Calculated properties

| Crystal | Space group | System | Functional | Remark | Result | measured |
|---|---|---|---|---|---|---|
| hafnium zirconium vanadium selenide (HfZrVSe6) | R3, rhombohedral | - | r2SCAN+rVV10 | doubtful: the cells may be in different spin or electronic states, so their differences needn't come from the stated change | net moment 0.12 μB/atom | - |
| Ag2GeS2Se | Cmc21 | - | HSE | - | lattice constant a 12.01 Å; lattice constant b 7.147 Å; lattice constant c 6.650 Å; density 5.020 g/cm³; mean distance to the nearest neighbour 2.338 Å; mean distance from Se to its 4 nearest neighbours 2.588 Å | - |
| rubidium nickel antimonide (Rb2NiSb2) | - | slab model of the (100) surface, about 7 Å thick (on the ordered crystal's own axes), with P for the outermost Sb | GGA-PBEsol | - | ionization energy 1.90 eV | - |
| Sc6As2P3S | P-1, triclinic | substitutional Zr on the Sc site (next to 1 As, 3 P and 2 S), 1 in 18 | GGA-PBEsol | - | density of states within about 0.4 eV of the Fermi level 0.242 states/eV per atom | - |
| sodium boride (Na3B20) | P2/m, monoclinic | substitutional C on the B site (site 2 of 6), 1 in 40 | LDA | - | density of states within about 0.4 eV of the Fermi level 0.047 states/eV per atom | - |
| titanium copper antimonide (TiCu2Sb) | P4/mmm, tetragonal | neutral Ti antisite on the Sb site, 32-atom cell, from the pure elements | GGA-PBEsol | - | defect formation energy 1.18 eV | - |
| Fe6Pd8CoNi intermetallic | Cmmm, orthorhombic | - | GGA-PBEsol | - | density 10.35 g/cm³; mean distance to the nearest neighbour 2.633 Å; lattice constant a 5.320 Å; lattice constant b 14.79 Å; lattice constant c 5.322 Å; mean distance from Ni to its 12 nearest neighbours 2.640 Å | - |
| La2Cu4Zn3Ga | P-4m2 | neutral Zn vacancy (4-fold site), 30-atom cell, from the pure elements | PET-MAD-S 1.6 (machine-learned potential) | - | defect formation energy 1.26 eV | - |
| diamond-cubic germanium | Fd-3m, cubic | - | GFN1-xTB (tight binding) | - | bulk modulus 69 GPa | bulk modulus = 76.8 GPa |
| filled skutterudite Co4SnSb12 | - | - | r²SCAN | - | lattice constant a 9.136 Å | - |
| Ta2RhAl3 intermetallic | P6_3/mmc, hexagonal | substitutional Hf on the Ta site, 1 in 12 | LDA | - | density of states within about 0.4 eV of the Fermi level 0.630 states/eV per atom | - |
| strontium tin arsenide (SrSn2As2) | R-3m, rhombohedral | substitutional Ge on the Sn site, 1 in 14 | HSE | - | computed widest gap near the Fermi level 0.255 eV; computed gap between filled and empty levels 0.255 eV | - |